Computed values

crystal & case & theory & remark & result \\
\hline
hydroxylated monoclinic HfO2(001), with 7.6 bridging OH per nm² & reaction O-H* + O-SiH2(NEt2)* → (O)2SiH2* + HNEt2 (later ligand exchange; following O-H* + SiH2(NEt2)2 → O-SiH2(NEt2)* + HNEt2; the grafted Si is bonded to one O of the surface), 1.06 nm² cell & RPBE//r²SCAN+rVV10 & not checked against measurements & E(separated products) − E(initial state) -0.84 eV; reaction energy to the bound products, pre-desorption -0.79 eV; energy required to desorb the gaseous product -0.05 eV \\
the reaction Rh(EtCp)(cod)* + O* → Rh(EtCp)* + cyclo[CH(O)CH2CH2CHCHCH2CH2CH]* on Rh(100) & cod: 1,5-cyclooctadiene & optB88-vdW//rev-vdW-DF2 & this method puts whole depositions too far uphill; an adsorbed state has a lower form, perhaps behind a barrier & reaction energy with each species adsorbed separately -1.51 eV \\
reaction CoCp2* + O* → Co(Cp)* + cyclo[CH(O)CHCHCHCH]* on Co(0001) & - & RPBE//rev-vdW-DF2 & this method puts whole depositions too far uphill & reaction energy with each species adsorbed separately 0.42 eV \\
Ge(100)-(2×1):H with one H per dimer atom & etch step (*Ge)GeI3 → *GeI + GeI2(g) (GeI2 leaving; once the site has reacted with 2 HI), 1.28 nm² cell & HSE06-D3(BJ)//r²SCAN+rVV10 & not checked against measurements; may include the relief of strain in an etched pit & E(adsorbed products) − E(reactants), before desorption 0.32 eV \\
reaction Mo((CH3)3CN)2(N(CH3)2)2* → Mo(CH3C(CH2)(CH3)N)((CH3)3CN)(N(CH3)2)2* + H* on Mo/Si-terminated tetragonal MoSi2(110) & - & optB88-vdW//rev-vdW-DF2 & this method puts whole depositions too far uphill & reaction energy with each species adsorbed separately 0.06 eV \\
reaction Al(N(CH3)2)2(acac)* → Al(N(CH3)2)2* + acac* on Al/Cu-terminated η2-CuAl(001) (axes b < c < a) & acac: acetylacetonate & r²SCAN+rVV10//rev-vdW-DF2 & this method puts whole depositions too far uphill & reaction energy with each species adsorbed separately 0.17 eV \\
CH3CHCH2* → CH3CHCH* + H* step on a θ-CuAl2(101) slab with mixed Al/Cu termination & - & RPBE//rev-vdW-DF2 & not checked against measurements & reaction energy with each species adsorbed separately -0.28 eV \\
hydroxylated α-Al2O3(0001) surface (15.3 bridging OH nm⁻²) & reaction O-H* + O-Si(SiCl3)Cl2* → (O)2Si(SiCl3)Cl* + HCl (later ligand exchange; following O-H* + Si2Cl6 → O-Si(SiCl3)Cl2* + HCl; the grafted Si is bonded to one O and two OH of the surface; SiCl3 = trichlorosilyl), 1.37 nm² cell & HSE06-D3(BJ)//r²SCAN+rVV10 & not checked against measurements & energy change of reaction to the separated products at the most favorable site identified 0.72 eV \\
the reaction Ni(PF3)4* → Ni(PF3)3* + PF3* on Al-terminated Ni2Al3(10-11) & - & optB88-vdW//rev-vdW-DF2 & this method puts whole depositions too far uphill; an adsorbate has partly split & reaction energy with each species adsorbed separately -2.40 eV \\
low-density amorphous SiO2 & reaction Si-O + NH3 → Si-NH2 + H-O of one molecule with one Si-O bond, at one 1.63 Å bond picked as typical, with the attacked Si bonded to 4 O, and the leaving O to 2 Si at an angle of 136° to the bond & PBE0-D3(BJ) on r²SCAN+rVV10 geometries & the same calculation in r2SCAN+rVV10 missed its lab check on reaction energies; the glass is a bond-switching model & ΔEr with respect to the isolated gas molecule and the empty glass host (exothermic if < 0) 0.85 eV \\
bond-breaking step that turns adsorbed SiCl2F into adsorbed SiCl2 plus fluorine adatom on Co/Si-terminated CoSi2(110) & - & RPBE//rev-vdW-DF2 & not checked against measurements & reaction energy with each species adsorbed separately 0.23 eV \\
(100) surface of Si0.5Ge0.5 in the 2×1 reconstruction with one F at each end of every dimer & etch step (*Ge)(*GeF)(*Si)SiF + H(g) → (*Ge)(*GeF)SiHF + *Si• (H• breaking the Si-Si back bond), at a site with one Si that starts bonded to F at 1.59, Si at 2.35, Ge at 2.39 and Ge at 2.47 Å, whose 2.35 Å bond breaks, 1.22 nm² cell & rev-vdW-DF2//r²SCAN+rVV10 & not checked against measurements; one random arrangement of the alloy & reaction energy ΔEr (product relative to isolated reactants) -1.24 eV; reaction energy E_rxn of product formation at the best site located, referenced to infinitely separated reactants -1.33 eV \\
Al(CH3CH(CH2)CH3)2(CH2CHCH2)* → Al(CH3CH(CH2)CH3)2* + CH2CHCH2* on Al-terminated NiAl(100) & - & rev-vdW-DF2 & this method puts whole depositions too far uphill & reaction energy with each species adsorbed separately -0.55 eV \\
ScF3(100) at its fivefold site & ligand transfer F* + AlCl(CH3)2 → CH3* + AlFCl(CH3), which hands CH3 to a top Sc atom (originally bonded to 5 F; already with 2 CH3 in place of as many F), 1.62 nm² cell & r²SCAN+rVV10 & not checked against measurements; other bonds change too; the product has a lower form & ΔEr from isolated reactants to desorbed products 1.38 eV; energy change on desorption of the gaseous product 1.23 eV \\
a-Si4O5N2 & reaction Si-O + HBr → Si-Br + H-O of one molecule with one Si-O bond, at one 1.64 Å bond picked as typical, with the attacked Si bonded to 3 O and 1 N, and the leaving O to 2 Si at an angle of 117° to the bond & PBE0-D3(BJ) on r²SCAN+rVV10 geometries & the same calculation in r2SCAN+rVV10 missed its lab check on reaction energies; a learned potential made the glass & ΔEr with respect to the isolated gas molecule and the empty glass host (exothermic if < 0) 1.74 eV \\
surface-fluorinated bixbyite In2O3(111) (F coverage: 3.4 atoms/nm²) & ligand transfer F* + AlCl(CH3)2 → Cl* + AlF(CH3)2, which hands Cl to a top In atom (originally bonded to 3 O and 3 F), 1.78 nm² cell & rev-vdW-DF2//r²SCAN+rVV10 & not checked against measurements & ΔEr from isolated reactants to desorbed products -0.61 eV; E(adsorbed products) − E(separated reactants) -2.40 eV; energy change on desorption of the gaseous product 1.79 eV \\